First-principles data

Task: estimate the HSE06 hybrid DFT result for monoclinic Mg6Ca15Sb4As2S12 (space group C2/m, #12).
Answer: calculated energy band gap 1.57 eV

Task: estimate the r2SCAN+U+rVV10 result for monoclinic TiCo3Ag3O8 (space group P2/m, #10).
Answer: theoretical density 6.80 g/cm3

Q: What does HSE06 hybrid DFT give for TiC53 (space group F-43m)?
A: The net spin moment is 0.00 μ_B/atom.

Q: What does r2SCAN meta-GGA give for tetragonal TiPt2O6 (space group P42/mnm, #136)?
A: The ΔHf is -1.52 eV atom⁻¹.